First-principles data

| compound | symmetry | method | result |
|---|---|---|---|
| Ir5ScY4 | P4/mmm | DFT (r2SCAN) | reflectance at 450 nm 30 %; reflectance at 550 nm 53 %; reflectance at 633 nm 67 %; reflectance at 650 nm 68 % |
| AlFe4Ti5 | P4/mmm | DFT (r2SCAN) | Ti 3d PDOS at E_F (states/eV/Ti atom) 0.43; Fe 3d PDOS at E_F (states/eV/Fe atom) 0.65; Al 3p PDOS at E_F (states/eV/Al atom) 0.15 |
| PtRuNiU | Pmmm | DFT (r2SCAN) | magnetic moment per atom 0.1 μB/atom |
| Ag2CeGe2 | I4/mmm | DFT (r2SCAN) | electronic DOS at the Fermi energy 0.28 per eV per atom |
| ordered Ba1.75Sr1.25MoN4 | P21 | DFT (r2SCAN) | barium 5p occupation number per atom 5.9; occupied Ba 5p band center relative to the valence band maximum -11.90 eV; molybdenum 4d occupation number per atom 4.2; occupied Mo 4d band center relative to the valence band maximum -2.93 eV; nitrogen 2p occupation number per atom 4.4; occupied N 2p band center relative to the valence band maximum -1.44 eV |
| MgAu6Ge | P4/mmm | hybrid DFT (HSE06) | computed energy band gap 0.0 eV |
| GaCo2Tm6 | Immm | DFT (r2SCAN) | gallium 4p occupation number per atom 2.6; gallium 4p band centre (filled states only, Fermi level at zero) -1.83 eV |
| Ir3Cu3S8 | R-3m | hybrid DFT (HSE06) | computed energy band gap 0.0 eV |
| RhPt2Au | P4mm | DFT (r2SCAN) | magnetic moment at the Rh site 1.11 Bohr magnetons; magnetic moment at the Au site 0.06 Bohr magnetons |
| Cr3K2As3 | Amm2 | DFT (r2SCAN) | potassium 3p occupation number per atom 6.0; potassium 3p band centre (filled states only, Fermi level at zero) -15.01 eV; chromium 3d occupation number per atom 5.0; chromium 3d band centre (filled states only, Fermi level at zero) -2.08 eV; arsenic 4s occupation number per atom 1.7; arsenic 4s band centre (filled states only, Fermi level at zero) -10.76 eV |
| V3Si2O8 | Pc | r2SCAN+U | ΔE to next VB (same spin) 0.20 eV |
| Ga2Zn4Sr | Cmmm | DFT (r2SCAN) | average interband ε₂ between 800 and 2500 nm 30 |